First-principles data

Crystal & Space group & Method & Remark & Result \\
\hline
AcIrZn & P6$_{3}$/mmc & r²SCAN & - & DOS(E$_{F}$) (with SOC) 0.54 per eV per atom \\
Ba$_{2}$Pt$_{3}$ZnGa$_{4}$ & P$\bar{4}$m2 & r²SCAN & - & imaginary dielectric function ε$_{2}$ (interband only) at 0.5 eV 70; imaginary dielectric function ε$_{2}$ (interband only) at 0.75 eV 47; imaginary dielectric function ε$_{2}$ (interband only) at 1 eV 31; imaginary dielectric function ε$_{2}$ (interband only) at 1.25 eV 23; imaginary dielectric function ε$_{2}$ (interband only) at 1.5 eV 23; imaginary dielectric function ε$_{2}$ (interband only) at 2 eV 16 \\
LaPrCu$_{2}$O$_{2}$S$_{2}$ & P4mm & r2SCAN shifted to the HSE06 gap & 4f levels left out & E$_{onset}$ (direct absorption, α = 1/μm) 2.99 eV; calculated onset energy in excess of the band gap E$_{g}$ 0.08 eV; E$_{onset}$ (direct absorption, α = 10/μm) 3.64 eV; 589 nm absorption coefficient due to k-conserving transitions 0.00 per μm; theoretical maximum power conversion efficiency of a 0.5 μm thick solar cell from direct absorption 4.7 % \\
CsLiAc$_{2}$S$_{4}$ & Cmcm & HSE06 & - & calculated bandgap energy 3.06 eV \\
Li2BiSbSe4 & P2/m & r2SCAN shifted to the HSE06 gap with spin–orbit coupling & - & long-wavelength index of refraction 3.68; high-frequency dielectric constant 13.5; real refractive index (589 nm) 4.31; optical anisotropy Δn in the long-wavelength limit 0.244; birefringence (λ = 589 nm) 0.324; E$_{onset}$ (direct absorption, α = 1/μm) 1.03 eV \\
BaAgCuF$_{6}$ & C2 & r2SCAN+U & - & 4d orbital population per Ag atom (occupied states) 9.3; occupied Ag 4d band centre relative to the VBM -2.21 eV; 5p orbital population per Ba atom (occupied states) 6.0; occupied Ba 5p band centre relative to the VBM -9.82 eV; 3d orbital population per Cu atom (occupied states) 9.1; occupied Cu 3d band centre relative to the VBM -2.82 eV \\
TlAmMo2O8 & P4/nnc & r²SCAN & - & effective mass of electrons 2.70 m₀ \\
Ac4RhIr2 & C2/m & r²SCAN & - & V$_{zz}$(Rh) -9.11 ×10²¹ V/m²; electric field gradient asymmetry η at the rhodium nucleus 0.19 \\
Au2GeP2 & C2/m & r²SCAN & - & color coordinate L* 72; CIE 1976 a* coordinate 1; b* value 0.00; C* (CIELAB color) 1 \\
SrPb$_{2}$CdCl$_{8}$ & P2/m & r2SCAN+rVV10 & - & volume per atom 29.7 Å3/atom \\
ScMg$_{3}$ & P4/mmm & r²SCAN & - & color coordinate L* 79; CIE 1976 a* coordinate 3; b* value -4; C* (CIELAB color) 5 \\
Ba$_{2}$IrO$_{5}$ & Pnma & r²SCAN & - & effective mass of electrons 3.10 m₀ \\